{"compound": "hydroxylated h-La2O3(0001) with 10.0 OH nm⁻²", "system": "surface O atom (bonded to 3 La, and to Al of the adsorbate; 0.4 Å below the adsorbate-free surface's top heavy atom) beside the adsorbed product of the step O-H* + O-AlMe2* → (O)2AlMe* + CH4 (earlier: AlMe3 monomer binds at O-H and loses Me as CH4), coverage 0.83 per nm²", "method": "r²SCAN+rVV10", "remark": "one of several forms of this termination; the surface is metastable, as it has a lower form; the product may have lower forms", "distance from O to its nearest bonded La neighbour [Å]": 2.45, "max. O-La bond distance [Å]": 2.70, "bond length between surface O and adsorbate Al [Å]": 1.79}